Simulation summary

Crystal & Symmetry & Method & Result \\
\hline
orthorhombic Pd4 Pt5 & Immm & r2SCAN meta-GGA & Pd-site μ$_{spin}$ magnitude (incl. SOC) 0.12 μB; Pt-site μ$_{spin}$ magnitude (incl. SOC) 0.10 μB; net spin moment μ$_S$ from a spin-orbit calculation 0.96 μB per formula unit \\
monoclinic Te6 Ti1 V2 & C2/m & r2SCAN+rVV10 & Ti-site μ$_{spin}$ magnitude (incl. SOC) 0.20 μB; V-site μ$_{spin}$ magnitude (incl. SOC) 1.71 μB; net spin moment μ$_S$ from a spin-orbit calculation 3.26 μB per formula unit \\
Cs2U3MoO12 & R-3m & r2SCAN+U & Mo-site μ$_{spin}$ magnitude (incl. SOC) 1.03 μB; net spin moment μ$_S$ from a spin-orbit calculation 1.96 μB per formula unit \\
monoclinic Cu2 Li2 Pu1 S4 & C2/m & r2SCAN meta-GGA & Pu-site μ$_{spin}$ magnitude (incl. SOC) 3.92 μB; net spin moment μ$_S$ from a spin-orbit calculation 3.86 μB per formula unit \\